Simulation summary

Bi₃In₃La₂(0 1 1) surface (Pmmm, orthorhombic) by r2SCAN+rVV10 -> surface energy 0.8 J/m²
FeGe₂LaRh (I4̄m2, tetragonal) by r2SCAN -> magnetic moment 0.0 μB per atom
Ba₃N₄W (Pbca, orthorhombic) by HSEsol -> volume 21 Å³ per atom
As₄GeHg₂Si(1 0 1) surface (I4̄, tetragonal) by r2SCAN+rVV10 -> surface energy 0.7 J/m²
Ga₂MgN₄Si (Pmn2₁, orthorhombic), temperature: 300, carriers: electrons, doping: 19 by r2SCAN -> ratio of the best axis's peak power factor with electrons at 300 K by AMSET to the worst axis's at that doping 1.1, peak figure of merit with electrons at 300 K for an assumed lattice 0.16, electrons' deformation potential 6.2 eV, electronic permittivity, as AMSET was given it 4.7, static permittivity, as AMSET was given it 9.0, polar phonon's effective energy 89 meV
In₆Pb(145̄0) surface (R3̄, rhombohedral) by r2SCAN -> surface energy 0.3 J/m²
C₂CaRu₂ (Fddd, orthorhombic) by r2SCAN, at 300 K with vibrations -> volume at 300 K with vibrations by r2SCAN 13.56 Å³ per atom
Ga4SiO8 (C2/m) by HSE06 -> volume 10 Å³ per atom
BeLi₂S₄Si (I4̄, tetragonal) by r2SCAN -> electronic permittivity by r2SCAN 4.36
CuSi₄Zr₂(1 3 1) surface (Cmcm, orthorhombic) by r2SCAN+rVV10 -> surface energy 2.0 J/m²
Al₂Te₅ (C2/m, monoclinic) by r2SCAN with independent particles and HSE06's gap, at long wavelengths -> long-wave birefringence by independent particles 1.030, long-wave refractive index by independent particles 3.40
ordered Sc₀.₅In₀.₅N (Pmc2₁, orthorhombic) by G0W0 with the Bethe-Salpeter equation (from r2SCAN) (remark: estimated for the indirect exciton, with the direct one at 3.01 eV) -> theoretical optical gap by G0W0 and the Bethe-Salpeter equation 2.61 eV